First-principles data

PBEsol predicts that orthorhombic Cu2SnS2Se [Cmc21, no. 36] has a VRH shear modulus G of 25.82 GPa, a VRH Young's modulus of 69.32 GPa, a Poisson's ratio from the Hill-averaged bulk and shear moduli of 0.343, a polycrystalline longitudinal elastic wave velocity vl of 4.535 km s⁻¹, a transverse elastic wave velocity in the polycrystal of 2.219 km s⁻¹ and a ΘD (elastic) of 271.0 K. r2SCAN predicts that the (11-20) face of rhombohedral LaYPS [R3m, no. 160] (10.1 Å thick film) has a density of states within about 0.2 eV of the Fermi energy of 0.384 states/eV per atom. PBEsol predicts that a germanium dopant on a cobalt site (Ge_Co) in tetragonal dicobalt boride [I4/mcm, no. 140] (1 out of 16) has a density of states within about 0.4 eV of the Fermi energy of 0.978 states/eV per atom, a spin polarisation in the vicinity of the Fermi level of -39.67 %, a net magnetic moment of the simulation cell (spin only) of 11.25 Bohr magnetons and a max. atomic spin moment ms of 1.180 Bohr magnetons. SevenNet-0 (machine-learned potential) predicts that Ge3Se5O [P1] has a VRH shear modulus G of 11.76 GPa, a VRH Young's modulus of 30.52 GPa, a Γ-point frequency of the computational cell's topmost phonon branch of 673.1 cm^-1, a mixing enthalpy with respect to P3121 GeO2 and P3121 GeSe2 of 53.79 meV/atom, a Poisson's ratio from the Hill-averaged bulk and shear moduli of 0.298 and a polycrystalline longitudinal elastic wave velocity vl of 3.067 km s⁻¹. AK13 predicts that Rb2In2Se3S [Pm] (remark: doubtful) has a hole eff. mass (directional harmonic avg.) of 1.153 m_e. PBEsol gives the (10-11) face of trigonal RhPd [P-3m1, no. 164] (9.1 Å thick film) an electron work function of 5.0 eV. r²SCAN+D3(BJ) gives trigonal Hf2TiSe6 [P-31m, no. 162] a volume of 24 Å³ per atom. LDA predicts that a tin dopant on a gallium site (Sn_Ga) in trigonal Ti3GaCN [P-3m1, no. 164] (1 out of 8) (remark: doubtful: it includes the strain energy of another functional's geometry) has a ΔE_sub of 0.1 eV.